1. PdTe2 (P-3m1): r2SCAN+rVV10 share of sunlight that a flat surface absorbs 25 %, plasmonic quality −ε1/ε2 at 633 nm 1.05, reflectance at 633 nm 78 %, transmittance of daylight through a film 10 nm thick 21 %, contrast of the reflectance between polarisations at 633 nm 6 points, mean ε2 of the transitions between bands from 800 to 2500 nm 51.5